Computed values

When a surface Rh atom (bonded to 9 Rh, and to Al of the adsorbate; level with the adsorbate-free surface's top heavy atom; one of 2 alike) beside reacted AlMe2(OiPr) (split into C4H10AlO (on Rh) and CH3 (on Rh)) on bare Rh(111) surface (coverage = 1.01/nm2) is calculated with RPBE ΔSCF on r2SCAN+rVV10 geometries (remark: its lab check passed, but had no case like this; other products may be lower), the core-level Rh 3d5/2 binding energy (from the Fermi level, calibrated to one measured line) is 306.81 eV and the core-level Rh 3d5/2 binding-energy shift (relative to the substrate's own line) is -0.40 eV.